{"formula": "YPd₂Si", "sg": "Pnma", "xc": "r²SCAN", "theoretical density [g/cm³]": 7.82, "energy above the lowest-energy combination of other phases [meV atom⁻¹]": -12, "atomization energy per atom [eV per atom]": 5.25, "D(E_F) [per eV per atom]": 0.36}
{"formula": "K₂Pd₃Se₄", "sg": "Fmmm", "xc": "r²SCAN", "theoretical density [g/cm³]": 5.07, "energy above the lowest-energy combination of other phases [meV atom⁻¹]": -44, "atomization energy per atom [eV per atom]": 3.49}